Computed values

Formula & Space group & System & Theory & G-modulus [GPa] & Young's modulus [GPa] \\
\hline
monoclinic Mg2Mn3O8 & C2/m, No. 12 & - & r2SCAN+U & 51 & 136 \\
tetragonal PdPt3 & I4/mmm, No. 139 & - & DFT-r2SCAN & 61 & 168 \\
cubic RhPS & P213, No. 198 & - & r2SCAN+rVV10 & 118 & 290 \\
hexagonal Y2Al3Si & P6/mmm, No. 191 & NSP calculation & DFT-r2SCAN & 59 & 142 \\
Mn5Al & Cmmm & - & DFT-r2SCAN & 64 & 149 \\
hexagonal Cu3Si & P63/mmc, No. 194 & - & DFT-r2SCAN & 62 & 166 \\
cubic AgRh2S4 & Fd-3m, No. 227 & - & DFT-r2SCAN & 17 & 49 \\
tetragonal SrCrO4 & I41/a, No. 88 & - & r2SCAN+U & 32 & 85 \\